{"formula": "MgRh2Al", "sg": "P4/mmm", "xc": "SCAN+rVV10", "electronic DOS in a window of about ±0.2 eV centered on the Fermi energy [states/eV per atom]": 0.259, "Fermi-surface average of vF [10⁵ m/s]": 8.131}
{"formula": "Pb2SnSTe2", "sg": "P-3m1", "case": "Se substituting for S, 1 in 4", "xc": "DFT (PBEsol)", "substitution energy E_sub [eV]": 0.01}
{"formula": "Sc4CSn2", "sg": "I4/mmm", "case": "(001) surface, 14.8 Å film", "xc": "MS0", "EA [eV]": 3.53}
{"formula": "VP4", "sg": "C2/c", "case": "(001) surface, 8.1 Å film", "xc": "MS1", "electronic DOS in a window of about ±0.2 eV centered on the Fermi energy [states/eV per atom]": 0.521}
{"formula": "In1 La7", "sg": "#225", "case": "neutral In antisite on the La site (next to 2 In and 10 La), 32 atoms per supercell", "xc": "DFT (r2SCAN)", "electronic DOS in a window of about ±0.4 eV centered on the Fermi energy [states/eV per atom]": 1.360}
{"formula": "Pd2 Si1 Y1", "sg": "#194", "case": "neutral native Y interstitial, 32 atoms per supercell", "xc": "hybrid DFT (HSE06)", "electronic DOS in a window of about ±0.4 eV centered on the Fermi energy [states/eV per atom]": 0.386}
{"formula": "ThFe2Ge2", "sg": "I4/mmm", "xc": "hybrid DFT (HSE06)", "electronic DOS in a window of about ±0.4 eV centered on the Fermi energy [states/eV per atom]": 0.391}
{"formula": "BaAg2BSe4", "sg": "I-42m", "case": "(100) surface, 10.2 Å film", "xc": "DFT (PBEsol)", "surface energy [J m⁻²]": 0.42}
{"formula": "Au1 Ba2 La1", "sg": "#99", "case": "(110) facet, 13.8 Å slab", "xc": "hybrid DFT (HSE06)", "remark": "doubtful: it includes the strain energy of another functional's geometry", "surface energy [J m⁻²]": 0.39}
{"formula": "O4 Ta1 V1", "sg": "#14", "case": "(010) facet, 4.7 Å slab", "xc": "hybrid DFT (HSE06)", "computed Eg [eV]": 2.96}
{"formula": "Cu2 S3 Se1 Si1 Zn1", "sg": "#8", "case": "(010) facet, 3.7 Å slab", "xc": "r2SCAN+D3(BJ)", "remark": "doubtful: it includes the strain energy of another functional's geometry", "surface energy [J m⁻²]": 0.71}
{"formula": "Co5 Fe1 Ga4", "sg": "#123", "case": "(110) facet, 6.0 Å slab", "xc": "hybrid DFT (HSE06)", "computed Eg [eV]": 0.00}